First-principles data

Calculations on a Cl atom (in Cl2Hf; bonded to Hf; accepting an H bond from O) of the adsorbed product of the step O-H* + O-HfCl3* → (O)2HfCl2* + HCl (earlier: HfCl4 binds at O-H and loses Cl as HCl) on amorphous HfO2 with 6.7 OH per nm² (coverage 0.84 per nm²) with HSE06 ΔSCF on r²SCAN+rVV10 geometries (remark: not checked against measurements; one small patch, and a learned potential made the glass; the product may have lower forms) yield a ΔBE(Cl 2p3/2) vs. Cl bonded to Hf in HfCl4(g) of -3.11 eV.